Simulation summary

HSE06 on r2SCAN geometries run on am-InGaZnO4, Ga atom (bonded to 5 O; 3.99 Å from the defect) at an O vacancy holding two H (charge 0; as two H on metals; the missing O was bonded to 1 Ga and 3 Zn; nearest metals Zn at 1.7 Å, Zn at 1.9 Å, Zn at 2.5 Å, Ga at 3.1 Å and In at 3.4 Å) (remark: such values missed their lab check; a learned potential made the glass) finished: ⁷¹Ga quadrupole coupling C_Q (eQV_zz/h) = 11.7 MHz